Simulation summary

amorphous InGaZnO4 (cooled at 3 K/ps), Ga atom (bonded to 4 O; 3.78 Å from the defect) at an O vacancy holding one H (charge +1; as H on metal; the missing O was bonded to 3 In and 1 Zn; nearest metals Zn at 2.0 Å, In at 2.0 Å, In at 2.7 Å, In at 3.1 Å and Ga at 3.3 Å) by LAK on r2SCAN geometries (remark: such values missed their lab check; a learned potential made the glass) → nuclear quadrupole coupling constant C_Q of ⁷¹Ga -12.8 MHz
α-cristobalite SiO2(101) slab bearing 4.9 single silanols (≡Si-OH) per square nanometer of surface, band of the O-H stretch of OH bonded to Si (the lower in wavenumber of 2 such; one mode per cell) at the reacting site after the step O-H* + SiH2I2 → O-SiH2I* + HI, 1.6 nm² supercell by r2SCAN+rVV10 (remark: the product may have lower forms) → d_avg of the bonds involved in the stretching mode 0.967 Å, bond-parallel Cartesian force constant k_∥ between the two bonded atoms 46.8 eV/Å²
silicon-I, substitutional Ir atom, defect charge of +1 by HSE06 (remark: from a small supercell, whose images affect the defect strongly) → isotropic on-site force constant of Ir 18.0 eV/Å²
β-Si3N4 (space group P63/m), Au on Si's site, charge 0, spin 1/2, about C1 symmetry, nucleus: N with 2 Si at 1.68 to 1.70 Å and 1 Au at 1.95 Å, 3.27 Å from the atom with the most spin by r2SCAN on HSE06 geometries (remark: the ground state is unsure) → ¹⁴N quadrupole coupling constant e²qQ/h 2.87 MHz, spin density integrated over the atom's Voronoi cell 0.084 electrons
clean strained Si(001)-(2×1), ε_∥ = −1.5%, reaction Bi (adatom) + Si (top layer) → Bi (top layer) + Si (adatom) (incorporation of an adatom), surface cell area 2.29 nm² by rev-vdW-DF2//r2SCAN+rVV10 (remark: not checked against measurements) → energy change on incorporation (negative if favorable) -0.17 eV
loss of one F atom from adsorbed CH3F to the Al/Rh-terminated RhAl(110) surface, leaving CH3* and F* by r2SCAN+rVV10//rev-vdW-DF2 (remark: not checked against measurements) → energy of reaction with all species adsorbed separately -1.34 eV
reaction Mo(PhMe)2(g) + 14 HCOOH(g) → Mo(s) + 28 CO(g) + 22 H2(g) by r2SCAN+rVV10//rev-vdW-DF2 (remark: this method missed its lab check, putting depositions too far uphill) → ΔE_el for the reaction 37.34 eV, Δ_rG at 200 °C, p_i = 1 bar for every gas 8.19 eV, Δ_rG at 300 °C, p_i = 1 bar for every gas 3.32 eV, Δ_rG at 400 °C, p_i = 1 bar for every gas -1.59 eV
the reaction Ru(chd)(CO)3* → Ru(CO)3* + chd* on Ru(0001) precovered with 7.5 O per nm², 1.59 nm² cell, chd: 1,3-cyclohexadiene by RPBE//rev-vdW-DF2 (remark: only an estimate, as no saddle converged) → barrier height from the adsorbed reactant to the transition state 1.57 eV, transition-state energy relative to the gas-phase reactant 1.52 eV
HfO2 in space group Pca2₁ (No. 29), ε_xx = ε_yy = +2% referred to the polar phase's (001) plane, this phase's own lowest-energy orientation by HSE06 on r2SCAN+rVV10 geometries (remark: not checked against measurements) → HOMO offset relative to the polar Pca2_1 film, with levels aligned at the anions -0.03 eV, conduction-band offset relative to the polar Pca21 film (anion-aligned) -0.06 eV
glassy In2O3, In atom (bonded to 6 O; 3.54 Å from the defect) at interstitial H (charge -1; as a hydroxyl; nearest metals In at 2.6 Å, In at 2.7 Å, In at 3.0 Å, In at 3.2 Å and In at 3.2 Å) by r2SCAN (remark: such values missed their lab check, which had only other elements; a learned potential made the glass; it may ionize in a larger cell; metals trap two of the electrons, and in HSE06 such forms are almost never as stable as charge +1; includes a lasting rearrangement of the glass; the sign means little, as η is near 1) → quadrupole coupling constant C_Q of ¹¹⁵In 187 MHz, EFG asymmetry parameter η 0.94
(111)-oriented rock-salt MgO/BeO superlattice, 2 and 1 cation planes in turn, stress-free, space group Pc, pseudocubic axes a ≤ b ≤ c, single domain at 0 K and fixed strain by LDA (remark: not checked against measurements; the rock-salt cell is probably only metastable; the rock-salt cell is far from its ideal form; functionals give different space groups; r2SCAN+rVV10 misses the rise in permittivity seen in real (Be,Mg)O films) → mean static dielectric constant ε_0 9.19, static ε_r normal to the layers 9.74, static κ along the a axis 9.14, static relative permittivity along the b axis 9.14, static dielectric constant along c 9.30
gas-phase reaction Al(CH3CH(CH3)O)(CH3)2 + SiH3NHSiH3 → Al(CH3CH(CH3)O)(N(SiH3)2)(CH3) + CH4, second reactant: a molecular model of an imide bridge; surface modeled: silicon nitride by ωB97X-D3(BJ) → Al–N internuclear separation for the new bond in the first-listed product 1.79 Å, Mayer bond index for the Al-N bond formed in the first product 1.07, Hirshfeld charge of Al in the first product 0.64 e, H-C bond length in the second product (bond formed by the reaction) 1.10 Å, Mayer bond order of the second product's new hydrogen–carbon bond 1.00